Computed values

Calculations on the reaction O-H* + HfCl4 → O-HfCl3* + HCl at a full inhibitor layer of benzotriazole (bound by benzotriazole + OH* → C6H4N3* + H2O; 4.2 per nm²), less one molecule per cell, on amorphous HfO2 with 6.7 OH/nm² (1.19 nm² cell, gas at 10 Pa) with transition-state theory on ωB97M-V//r2SCAN+rVV10 (remark: not checked against measurements; an unconfirmed saddle; one patch of a glass that a learned potential made; with estimated vibrations) yield a base-10 logarithm of the per-site net rate in s⁻¹ at 150 °C, assuming no competing reactions of 1.6, a base-10 logarithm of the per-site net rate in s⁻¹ at 250 °C, assuming no competing reactions of 1.4 and a base-10 logarithm of the per-site net rate in s⁻¹ at 350 °C, assuming no competing reactions of 0.9.
Calculations on the reaction 2 PC4H10O3* → PC4H10O2* + PC4H9O3* + HO* at a full inhibitor layer of butylphosphonic acid (bound by BuPO3H2 → PC4H10O3* + ½ H2; 5.6 per nm²) on clean (100) surface of TiN (1.78 nm² cell) with transition-state theory on r2SCAN+rVV10 (remark: this method missed its lab check on layers' densities and losses; faster ways of decomposing weren't searched; other bonds change too; the product can fall back, so it assumes a further step that takes 1 s; the products may lie far above their lowest places; with estimated vibrations) yield a base-10 logarithm of the per-site net rate in s⁻¹ at 150 °C, assuming no competing reactions of -30.7, a base-10 logarithm of the per-site net rate in s⁻¹ at 250 °C, assuming no competing reactions of -24.9, a base-10 logarithm of the per-site net rate in s⁻¹ at 350 °C, assuming no competing reactions of -20.9 and a base-10 logarithm of the per-site net rate in s⁻¹ at 450 °C, assuming no competing reactions of -18.0.